DFT results

* Al1 Ga2 Ni9 (P4/mmm, #123): r2SCAN meta-GGA imaginary part of the interband dielectric function at 3 eV 9.3, imaginary part of the interband dielectric function at 5 eV 7.4
* Au1 Y1 Zn3 (Cmcm, #63): r2SCAN meta-GGA imaginary part of the interband dielectric function at 3 eV 8.3, imaginary part of the interband dielectric function at 5 eV 6.0
* As3 Ge1 Sc8 Se4 (R-3m, #166): r2SCAN meta-GGA imaginary part of the interband dielectric function at 0.5 eV 1.2, imaginary part of the interband dielectric function at 0.75 eV 0.96, imaginary part of the interband dielectric function at 1 eV 2.1, imaginary part of the interband dielectric function at 1.25 eV 3.8, imaginary part of the interband dielectric function at 1.5 eV 5.9, imaginary part of the interband dielectric function at 2 eV 8.8
* MgGaSn2 (P4/mmm): r2SCAN meta-GGA imaginary part of the interband dielectric function at 0.5 eV 79, imaginary part of the interband dielectric function at 0.75 eV 60, imaginary part of the interband dielectric function at 1 eV 34, imaginary part of the interband dielectric function at 1.25 eV 42, imaginary part of the interband dielectric function at 1.5 eV 56, imaginary part of the interband dielectric function at 2 eV 27
* Nb2 Pd1 Pt1 (Cmmm, #65): r2SCAN meta-GGA imaginary part of the interband dielectric function at 3 eV 16, imaginary part of the interband dielectric function at 5 eV 13
* ordered LaIn0.2Al0.8 (P4/mmm, #123): r2SCAN meta-GGA imaginary part of the interband dielectric function at 0.5 eV 13, imaginary part of the interband dielectric function at 0.75 eV 28, imaginary part of the interband dielectric function at 1 eV 44, imaginary part of the interband dielectric function at 1.25 eV 52, imaginary part of the interband dielectric function at 1.5 eV 43, imaginary part of the interband dielectric function at 2 eV 20
* IrBiSb (P21/c): r2SCAN meta-GGA imaginary part of the interband dielectric function at 3 eV 23, imaginary part of the interband dielectric function at 5 eV 10
* Al2 Hf1 Ni4 Ti1 (P4/mmm, #123): r2SCAN meta-GGA imaginary part of the interband dielectric function at 0.5 eV 45, imaginary part of the interband dielectric function at 0.75 eV 49, imaginary part of the interband dielectric function at 1 eV 26, imaginary part of the interband dielectric function at 1.25 eV 13, imaginary part of the interband dielectric function at 1.5 eV 9.6, imaginary part of the interband dielectric function at 2 eV 12
* Ag2 La3 Rh2 Si4 (Immm, #71): r2SCAN meta-GGA imaginary part of the interband dielectric function at 3 eV 9.8, imaginary part of the interband dielectric function at 5 eV 8.0
* Ag5 Sr1 (P6/mmm, #191): r2SCAN meta-GGA imaginary part of the interband dielectric function at 3 eV 1.6, imaginary part of the interband dielectric function at 5 eV 3.9
* Ca2 N2 Si1 (Cmce, #64): r2SCAN meta-GGA imaginary part of the interband dielectric function at 0.5 eV 11, imaginary part of the interband dielectric function at 0.75 eV 2.7, imaginary part of the interband dielectric function at 1 eV 0.93, imaginary part of the interband dielectric function at 1.25 eV 0.48, imaginary part of the interband dielectric function at 1.5 eV 0.51, imaginary part of the interband dielectric function at 2 eV 0.94
* PtAu6Zn (I4/mmm): r2SCAN meta-GGA imaginary part of the interband dielectric function at 3 eV 9.0, imaginary part of the interband dielectric function at 5 eV 5.5
* Au1 La6 Pt5 (C2/m, #12): r2SCAN meta-GGA imaginary part of the interband dielectric function at 3 eV 8.1, imaginary part of the interband dielectric function at 5 eV 5.8
* hexagonal YPdAl (P-62m, #189): r2SCAN meta-GGA imaginary part of the interband dielectric function at 3 eV 12, imaginary part of the interband dielectric function at 5 eV 6.8
* Pt6 Sb1 Sn1 (P4/mmm, #123): r2SCAN meta-GGA imaginary part of the interband dielectric function at 3 eV 20, imaginary part of the interband dielectric function at 5 eV 9.8
* C1 Hf3 In1 (Cmcm, #63): r2SCAN meta-GGA imaginary part of the interband dielectric function at 0.5 eV 31, imaginary part of the interband dielectric function at 0.75 eV 18, imaginary part of the interband dielectric function at 1 eV 12, imaginary part of the interband dielectric function at 1.25 eV 10, imaginary part of the interband dielectric function at 1.5 eV 13, imaginary part of the interband dielectric function at 2 eV 17